DFT results

With rVV10, we obtain for trigonal SnPtS3Te (P3m1, trigonal) a lowest optical phonon at the zone centre (negative if imaginary) of 32.43 cm⁻¹.
Calculations on trigonal TiMoP2 (P-3m1, trigonal) with HISS yield a lowest optical phonon at the zone centre (negative if imaginary) of 235.1 cm⁻¹.
Calculations on cubic Sr3PCl3 (Pm-3m, cubic) with BEEF-vdW yield a hole mass (harmonic mean over directions) of 0.478 m_e, a shear modulus (Hill average) of 21.94 GPa, a Young's modulus (Hill average) of 53.80 GPa, an elastic constant C11 of 77.48 GPa and an elastic constant C12 of 10.33 GPa.
With DFT (PBEsol), we obtain for rhombohedral RbK2Ag3Sb2 (R-3m, rhombohedral) an elastic Debye temperature of 164.3 K.
With GAM, we obtain for RbNaZn2Sb2 (P-3m1) a lowest optical phonon at the zone centre (negative if imaginary) of 43.10 cm⁻¹.
With PET-OMat-S (machine-learned potential), we obtain for tetragonal MnFe2Ni (I4/mmm, tetragonal) ((001) plane strained biaxially by +2%, remaining dimensions unchanged) (remark: without LO-TO splitting) a highest zone-center phonon of 246 cm⁻¹.
With hybrid DFT (HSE06), we obtain for BaNi3Ga2 (P6/mmm) (remark: without LO-TO splitting) a highest zone-center phonon of 254 cm⁻¹.
With DFT (r2SCAN), we obtain for rhombohedral Mg4ZnO5 (R-3m, rhombohedral) (at a pressure of 3 GPa) a lattice constant a of 2.963 Å, a lattice constant c of 36.26 Å, a density of 4.385 g/cm³, a mean distance to the nearest neighbour of 2.088 Å, a shortest distance from O to its first shell of neighbours of 2.076 Å and a longest distance from O to its first shell of neighbours of 2.124 Å.
With DFT (PBEsol), we obtain for orthorhombic Rb3InP2 (Ibam, orthorhombic) (remark: doubtful) a mean electronic relative permittivity of 7.006 and a long-wavelength refractive index (mean over directions) of 2.647.
Calculations on monoclinic SnSi4GeC4 (Cm, monoclinic) with PET-MAD-S 1.6 (machine-learned potential) yield a shear modulus (Hill average) of 120.2 GPa, a Young's modulus (Hill average) of 289.6 GPa, a highest zone-centre vibration of the computed cell of 822.1 cm⁻¹, an energy of mixing from SnSi4Ge5 and SnSi4C5 in the Imm2 structure of 205.8 meV/atom, a Poisson's ratio (Hill average) of 0.205 and a Vickers hardness (empirical estimate) of 18.15 GPa.
Calculations on cubic MgZrIrIn (F-43m, cubic) (+1.5% axial strain in the [110] direction) with MS2 yield an energy relative to the unstrained cell of 1.745 meV/atom and a uniaxial stress, positive in tension of 2.162 GPa.
Calculations on BaAu2SiTe3Se (P1) with TASK yield a hole mass (harmonic mean over directions) of 0.529 m_e.
With hybrid DFT (HSE06), we obtain for La2AuAg3 (Pmm2) a lowest optical phonon at the zone centre (negative if imaginary) of 49.55 cm⁻¹.
With DFT (PBEsol), we obtain for hexagonal BaAg5 (P6/mmm, hexagonal) a formation energy of -0.15 eV per atom.
With DFT (PBEsol), we obtain for rhombohedral CaScSeS (R3m, rhombohedral) a formation energy of -1.96 eV per atom.
Calculations on monoclinic W2Ta3 (C2/m, monoclinic) (in the Nb2Ta3 lattice) with r2SCAN+SOC yield a density of states within about 0.2 eV of the Fermi level of 0.909 states/eV per atom.